Computed values

Within DD-PBE0 on HSE06 geometries, a complex of a carbon antisite on the silicon site and vanadium incorporated on the silicon sublattice in 4H-carborundum (4H polytype, charge -1, spin 1, on the quasi-cubic site of Si and the quasi-cubic site of Si, about C1 symmetry, nucleus: V with 4 C at 2.01 to 2.05 Å, part of the defect and with the most spin) (remark: not checked against measurements) is found to have a quadrupole coupling eQVzz/h of ⁵¹V of -2.46 MHz.